First-principles data

formula & symmetry & system & functional & remark & result \\
\hline
half-Heusler ZrRhSb & - & zirconium monovacancy & r2SCAN with HSE06 band edges & further charges may be stable & unpaired electrons (charge +1) 1; unpaired electrons (charge 0) 2; unpaired electrons (charge -1) 3; unpaired electrons (charge -2) 2; unpaired electrons (charge -3) 1; unpaired electrons (charge -4) 0.00 \\
MgRuSn$_4$ & I4/mcm, no. 140 & (101) face, terminated by half a plane of Mg over Sn & r2SCAN & - & outer atoms move out from slab middle (Mg) -0.19 Å \\